DFT results

Q: What does PW6B95-D3(BJ)//ωB97X-D3(BJ) give for the product complex of the gas-phase silylation Ta((CH3)3CN)(N(CH3)2)3 + Si2H6 → Ta((CH3)3CN)(N(CH3)2)2(SiH3) + SiH3N(CH3)2 (singlet) (remark: not checked against measurements)?
A: The ΔH(298 K) relative to separated reactants is -6.0 kJ/mol.

Q: What does PW6B95-D3(BJ)//ωB97X-D3(BJ) give for the reactant complex (RC) for the ligand-exchange reaction MoO2Cl2 + AlI3 → MoO2ClI + AlClI2 in the gas phase (total electron spin 0) (remark: not checked against measurements)?
A: The ΔH(298 K) relative to separated reactants is -83.3 kJ/mol.